DFT results

formula; space group; case; functional; γ_surf [J/m²]
orthorhombic NbRhSi(013) surface; Pnma; -; DFT (r2SCAN); 2.64
Pd2SbPo; P-6m2; (10-10) surface; r2SCAN+rVV10; 0.83
tetragonal LaMg₈Al₄(211) surface; I4/mmm; -; DFT (r2SCAN); 0.85
rhombohedral LaAgO₂(011̄2) surface; R3̄m; -; DFT (r2SCAN); 0.57